Calculations on an ordered monolayer of the phosphonic acid C12H27O3P (R-PO(OH)2 → RPO3H* + ½ H2, R = dodecyl) on adsorbate-free Ni(111) surface (3.85 molecules per square nanometre, with 1 in the computational cell) with r²SCAN+rVV10 on rev-vdW-DF2 geometries (remark: not checked against measurements; uncertain by about 0.2 μB) yield a change in the ferromagnetic slab's spin magnetic moment on monolayer formation of 0.2 μB per molecule.
With rev-vdW-DF2, we obtain for an ordered monolayer of the alcohol C10H5F17O (R-OH → RO* + ½ H2, R = 1H,1H,2H,2H-perfluorodecyl) on adsorbate-free Co(0001) surface (3.81 molecules per square nanometre, with 2 in the computational cell) (remark: not checked against measurements; uncertain by about 0.2 μB) a change in the ferromagnetic slab's spin magnetic moment on monolayer formation of 0.0 μB per molecule.